Calculated properties

Calculations on YAlN2 (R-3m) with PET-OMat-S (machine-learned potential) yield a lowest optical phonon at the zone centre (negative if imaginary) of 155.6 cm⁻¹.
With r²SCAN, we obtain for Na2Be2O3 (P2_1/c) a lowest optical phonon at the zone centre (negative if imaginary) of 97.92 cm⁻¹.
With PBEsol, we obtain for rhombohedral GeSe a lowest optical phonon at the zone centre (negative if imaginary) of 76.35 cm⁻¹.
With SevenNet-l3i5+D3(BJ) (machine-learned potential), we obtain for SbGa3O6 (R3) a lowest optical phonon at the zone centre (negative if imaginary) of 122.3 cm⁻¹.
In the lab, GaP (F-43m) at ambient pressure shows an electronic permittivity of 9.04 (300 K). With r²SCAN+D4, we obtain for GaP (P6_3mc) (at a pressure of 10 GPa) a lowest optical phonon at the zone centre (negative if imaginary) of 69.08 cm⁻¹ and a mean electronic relative permittivity of 8.919.
With PET-OMAD-S+D3(BJ) (machine-learned potential), we obtain for RbMg2AsSe (I-4m2) (ε_biax = -1.5% in the (001) plane, all other strains zero) a lowest optical phonon at the zone centre (negative if imaginary) of 19.50 cm⁻¹.
Calculations on InGaSb2 (P3m1) with PBEsol yield a lowest optical phonon at the zone centre (negative if imaginary) of 30.40 cm⁻¹.
With PET-OMat-S (machine-learned potential), we obtain for KLiVF6 (F-43m) a lowest optical phonon at the zone centre (negative if imaginary) of 71.84 cm⁻¹.
Calculations on MgGeN2 (R3m) with PBEsol yield a lowest optical phonon at the zone centre (negative if imaginary) of 151.2 cm⁻¹.
Calculations on Th3Cd5 (Cmcm) with PBEsol yield a lowest optical phonon at the zone centre (negative if imaginary) of 16.17 cm⁻¹.
Calculations on AlSb (F-43m) (+0.8% uniaxial deformation along [110]) with PBE yield a lowest optical phonon at the zone centre (negative if imaginary) of 302.7 cm⁻¹.
Calculations on Si3Sn (P-4m2) with PBE yield a lowest optical phonon at the zone centre (negative if imaginary) of 97.94 cm⁻¹.